Crystal & Case & Functional & Remark & Common logarithm of the fraction of sites occupied by the intact molecule at equilibrium at 250 °C, disregarding reactions \\
\hline
amorphous HfO$_2$ with 6.7×10¹⁴ OH/cm² & tris(cyclopentadienyl)lanthanum adsorbed on a full inhibitor layer of butanethiol (bound by BuSH + OH* → C4H9S* + H2O; 3.3 per nm²), 1.19 nm² cell, gas at 10 Pa & transition-state theory on r²SCAN+rVV10 & not checked against measurements; one patch of a glass that a learned potential made; with estimated vibrations & -3.4 \\
clean (100) surface of TiN & bis(ethylcyclopentadienyl)ruthenium adsorbed on a full inhibitor layer of acetone (bound by acetone → C3H5O* + ½ H2; 3.4 per nm²), 1.78 nm² cell, gas at 10 Pa & transition-state theory on rev-vdW-DF2//r²SCAN+rVV10 & not checked against measurements; with estimated vibrations & -9.3 \\